DFT results

| formula | space group | case | method | remark | result |
|---|---|---|---|---|---|
| CsCl-type YAl | - | (110) surface plane, 12.6 Å slab | LDA | doubtful: it includes the strain energy of another functional's geometry | specific surface energy 1.33 J m-2 |
| Al2IrRu3Ta2 | P4mm | (110) surface plane, 4.3 Å slab | HSE06 | - | mean density of states in a window of roughly ±0.2 eV centred on EF 0.479 states/eV per atom |
| Pt3TaMg2 | P4/mmm | (101) surface plane, 11.1 Å slab | PBEsol | - | E_vac − EF 4.31 eV |
| Ba2TiSe4 | P21/m | - | PBEsol | - | calculated width of the largest electronic gap close to EF 1.756 eV; calculated occupied-unoccupied gap 1.756 eV |
| CuNiBa2 | R3m | (11-20) surface plane, 6.4 Å slab | r2SCAN | - | E_vac − EF 2.42 eV |
| CuAu2Sc3 | P4/mmm | (101) surface plane, 12.6 Å slab | r2SCAN | - | calculated bandgap energy 0.00 eV |
| AlCaSi | I41md | - | HSE06 | - | mean density of states in a window of roughly ±0.2 eV centred on EF 0.282 states/eV per atom |
| V3BaO8 | R-3 | substitutional N on the O site (N_O) (3-fold site), 1 of 24 replaced | AM05 | doubtful: it includes the strain energy of another functional's geometry | ΔE_sub 2.95 eV |
| ZrIn3 | I4/mmm | - | r2SCAN | - | mean density of states in a window of roughly ±0.4 eV centred on EF 0.358 states/eV per atom |
| TlLiNa2Cl6 | R3 | - | DD-r2SCANH | doubtful | calculated width of the largest electronic gap close to EF 5.559 eV |
| ordered CsLiSe0.75S0.25 | Cm | - | HSE06 | - | volume 38.3 Å³ per atom |
| ZrTiN | C2/m | (010) surface, 4.7 Å film | r2SCAN | - | E_vac − EF 3.25 eV |
| Co3Ga4 | R-3m | (0001) surface, 12.8 Å film | LDA | doubtful: it includes the strain energy of another functional's geometry | specific surface energy 1.65 J m-2 |
| RhGe4 | P3121 | - | r2SCAN+rVV10 | - | mean density of states in a window of roughly ±0.4 eV centred on EF 0.234 states/eV per atom |
| BiAlPt2Zr2 | I-42d | - | PET-MAD-S 1.6 (machine-learned potential) | - | second-order elastic constant C44 46.28 GPa; polycrystalline Poisson's ratio ν (Hill average) 0.340; longitudinal wave velocity of the polycrystalline aggregate 4.301 km s⁻¹; shear sound speed (polycrystalline) 2.117 km s⁻¹; Debye characteristic temperature from elastic data 254.6 K |
| Co8RhTa3 | P2/m | - | r2SCAN | - | mean density of states in a window of roughly ±0.4 eV centred on EF 0.799 states/eV per atom |
| magnesium diazide | Fddd | - | PBEsol | doubtful: it relaxed to a cell whose proportions differ from the given one's by over 8% | ⟨ε∞⟩ 2.303; mean long-wavelength refractive index 1.518 |
| Co2PdNiTe6 | R3 | neutral Te vacancy (site 2 of 2), 30-atom cell | r2SCAN | doubtful: it relaxed to a cell whose proportions differ from the given one's by over 8% | mean density of states in a window of roughly ±0.4 eV centred on EF 0.630 states/eV per atom |
| HgPb2S2I2 | C2/m | (010) surface plane, 4.4 Å slab | r2SCAN | - | conduction band minimum below the vacuum level 3.51 eV |
| Sn4Ni2Ca3 | C2/m | - | r2SCAN | - | lattice constant a 11.20 angstrom; lattice parameter b 4.573 angstrom; unit-cell parameter c 8.668 angstrom |
| Zn6Ag6Sr | C2/m | - | r2SCAN | - | mean density of states in a window of roughly ±0.4 eV centred on EF 0.311 states/eV per atom |
| rock-salt titanium(IV) carbide | - | substitutional La on the Ti site (La_Ti), 1 of 16 replaced | HSE06 | - | mean density of states in a window of roughly ±0.4 eV centred on EF 0.137 states/eV per atom |
| AlGa3PAs2Sb | P1 | - | PET-OMat-S (machine-learned potential) | - | longitudinal wave velocity of the polycrystalline aggregate 4.910 km s⁻¹; shear sound speed (polycrystalline) 2.885 km s⁻¹; Debye characteristic temperature from elastic data 328.1 K |
| Al4B2N2AsP3 | P1 | - | PBEsol | - | volume 14.2 Å³ per atom |
| Pt7MoN16 | P-1 | dopants far apart | r2SCANh | doubtful: the moment doesn't fit the electron count, so bands are partly filled on this k-mesh | calculated width of the largest electronic gap close to EF 0.532 eV; calculated occupied-unoccupied gap 0.000 eV; cell spin magnetic moment 5.25 μ_B; maximum site-projected spin moment 1.717 μ_B |
| Co4LaB4 | P42/n | - | MACE-MPA-0 (machine-learned potential) | - | volume 10.6 Å³ per atom |
| C40 VSi2 | P6422 | (11-20) surface, 9.8 Å film | PET-OMat-S (machine-learned potential) | - | specific surface energy 2.10 J m-2 |
| VTeI | P21/m | - | rev-vdW-DF2 | - | ΔEf -0.53 eV atom⁻¹ |
| Al2TbGe2 | P-3m1 | (11-20) surface plane, 8.4 Å slab | CHGNet 0.3.0 (machine-learned potential) | - | specific surface energy 0.58 J m-2 |
| Al4Cu5Ni | Cm | - | r2SCAN | - | shortest interatomic distance 2.318 angstrom |
| Ir3Ru | P4/mmm | substitutional Au on the Ir site (Au_Ir) (next to 8 Ir and 4 Ru), 1 of 24 replaced | OFR2 | doubtful: it includes the strain energy of another functional's geometry | ΔE_sub 1.32 eV |
| BiSbSeTe2 | - | sheet | r2SCAN+D3(BJ) | - | conduction band minimum below the vacuum level 4.33 eV |